Simulation summary

MgZnO2 (space group P4/nmm, No. 129), uniaxial strain ε = -1.5% along [100] by rigid-ion Morse (force field) => strain energy 1.833 meV per atom, axial stress under uniaxial loading (tensile positive) -4.261 GPa
Rb2KAu3Bi2 (space group R-3m), at 3 GPa by r²SCAN => volume per atom 30.0 A^3/atom